## Fe-doped polar orthorhombic HfO$_{2}$ (Pca2₁) with Fe on 12.5% of cation sites and charge-compensating vacancies on 3.12% of O sites, cell and ions relaxed to zero stress, single Hf$_{28}$Fe$_{4}$O$_{62}$ SQS cell
PBEsol results
remark: not checked against measurements; the gap is narrow, which makes responses unsure
Hill bulk modulus: 182 GPa
Hill shear modulus: 85 GPa

## Eu-doped polar orthorhombic HfO$_{2}$ (Pca2₁) with Eu on 12.5% of cation sites and charge-compensating vacancies on 3.12% of O sites, cell and ions relaxed to zero stress, single Hf$_{28}$Eu$_{4}$O$_{62}$ SQS cell
LDA results
remark: not checked against measurements
Hill bulk modulus: 219 GPa
Hill shear modulus: 92 GPa